| formula | case | method | remark | ²⁹Si a_iso [MHz] | anisotropic part b of the silicon-29 hyperfine interaction (where A∥ = a + 2b) [MHz] |
|---|---|---|---|---|---|
| c-elemental silicon | vacancy (Vac_Si), charge +1, spin 1/2, about D2d symmetry, nucleus: Si with 4 Si at 2.35 to 2.39 Å, 3.9 Å from the atom with the most spin, mean of 8 alike | r2SCAN on HSE06 geometries | the ground state is unsure; may not be the lowest state of this charge; not fully relaxed; not the lowest state that a search found; the isotropic part lacks core polarization | -10.3 | -2.07 |